DFT results

LaHfRh (space group P4/nmm) by r2SCAN meta-GGA => unscreened intraband plasma energy 4.45 eV, lowest of the three principal unscreened plasma energies 4.07 eV, lowest plasmon excitation energy 12.32 eV, solar energy absorption of an opaque layer 46 %, T_lum (film thickness 10 nm) 28 %, spectral width of the indefinite-permittivity range 0.00 eV
BaAgSn3 (space group I4mm) by r2SCAN meta-GGA => B_0 49 GPa